compound	symmetry	system	method	remark	result
intermetallic LaFe₂Al₈(010)	Pbam	outermost layer Al, subsurface LaAl	r2SCAN	-	moment within spheres of topmost atoms (Fe) 2.05 μB
ruthenium oxide (Ru₂O₅)	C2/c	(201̄) surface plane, outermost layer O (out of 5 O), subsurface a half-occupied layer of Ru, 4 O (out of 5 O) and 2 Ru	r2SCAN	-	moment within spheres of topmost atoms (Ru) 0.50 μB
nickel aluminum chromium sulfide (NiAlCr₄S₈)	F4̄3m	(310) surface plane, outermost layer NiCrS₂ (out of NiAlCr₂S₄), subsurface a half-occupied layer of Cr₂S₄, AlCrS₂ (out of NiAlCr₂S₄) and Cr₂S₄	r2SCAN	-	moment within spheres of topmost atoms (Ni) 0.80 μB; moment within spheres of topmost atoms (Cr) 2.72 μB
strontium iridium oxide (SrIrO₄)	C2/c	(001) surface plane, outermost layer O, subsurface O and SrIr	r2SCAN	-	moment within spheres of topmost atoms (O) 0.24 μB; moment within spheres of topmost atoms (Ir) 0.21 μB
L21 Pd₂MnIn(100)	-	outermost layer a half-occupied layer of MnIn, subsurface 2 Pd	r2SCAN	-	moment within spheres of topmost atoms (Mn) 4.32 μB
praseodymium chromium boride (PrCrB₄)	Pbam	(010) surface plane, outermost layer 2 B, subsurface Pr	r2SCAN	4f moments left out	moment within spheres of topmost atoms (Cr) 1.65 μB
intermetallic Sc₃HfCo₄(011)	Pmmm	outermost layer a half-occupied layer of ScCo, subsurface ScCo and HfCo	r2SCAN	-	moment within spheres of topmost atoms (Sc) 0.39 μB; moment within spheres of topmost atoms (Co) 1.22 μB
iron gallium fluoride (FeGaF₆)	R3̄	(101̄4) surface plane, outermost layer 2 F, subsurface FeGaF₂	r2SCAN+U	-	moment within spheres of topmost atoms (Fe) 3.84 μB
calcium indium rhodium oxide (Ca₂InRhO₆)	P2₁/c	(010) surface plane, outermost layer O, subsurface O	r2SCAN	-	moment within spheres of topmost atoms (Rh) 0.88 μB
manganese aluminum telluride (MnAl₂Te₄)	I4̄2m	(101) surface plane, outermost layer Te, subsurface Al	r2SCAN+rVV10	-	moment within spheres of topmost atoms (Mn) 4.34 μB
titanium niobium sulfide (TiNb₃S₆)	P6₃22	(0001) surface plane, outermost layer a half-occupied layer of Ti, subsurface 3 S	r2SCAN	-	moment within spheres of topmost atoms (Ti) 1.36 μB
ilmenite-type MnSnO3	R-3	(10-14) surface, ending in O over 2 O	r2SCAN+U	-	moment within spheres of topmost atoms (Mn) 4.14 μB